Simulation summary

Task: estimate the SCAN+rVV10 result for monoclinic C₆Br₃F₃ [No. 15] (remark: doubtful: it includes the strain energy of another functional's geometry).
Answer: formation energy from the elements -0.46 eV atom⁻¹

Task: estimate the rVV10 result for C5H5FIN [P21/m].
Answer: formation energy from the elements -0.30 eV atom⁻¹

Q: What does PET-OMat-S (machine-learned potential) give for tetragonal Fe₃Co₄Si [No. 139]?
A: The formation energy from the elements is -0.21 eV atom⁻¹.

Q: What does SOGGA11 give for trigonal Cd₆Rh₂Pt [No. 164]?
A: The formation energy from the elements is -0.06 eV atom⁻¹.

Task: estimate the PBEsol result for hexagonal VMoP₂ [No. 194].
Answer: formation energy from the elements -0.87 eV atom⁻¹

Q: What does SOGGA11 give for orthorhombic HgSnSeTe [No. 38] (remark: doubtful: it includes the strain energy of another functional's geometry)?
A: The formation energy from the elements is -0.16 eV atom⁻¹.

Q: What does LDA give for orthorhombic PdGa₄ [No. 68] (remark: doubtful: it includes the strain energy of another functional's geometry)?
A: The formation energy from the elements is -0.22 eV atom⁻¹.

Task: estimate the LDA result for tetragonal LaMnNP [No. 129] (remark: doubtful).
Answer: formation energy from the elements -1.33 eV atom⁻¹

Q: What does LAK give for WMoRuCo [Pmm2] (remark: doubtful: it includes the strain energy of another functional's geometry)?
A: The formation energy from the elements is 0.31 eV atom⁻¹.

Task: estimate the RPA@r²SCAN result for NbIrCo2 [Amm2].
Answer: formation energy from the elements -0.29 eV atom⁻¹

Task: estimate the rSCAN result for monoclinic AgAlSiTe₂Se₂ [No. 5] (ordering with C2 symmetry, 33% of pairs unlike) (remark: doubtful: it includes the strain energy of another functional's geometry).
Answer: formation energy from the elements -0.43 eV atom⁻¹

Q: What does HSE06 give for La5Si4 [C2/m] (remark: doubtful: it includes the strain energy of another functional's geometry)?
A: The formation energy from the elements is -0.76 eV atom⁻¹.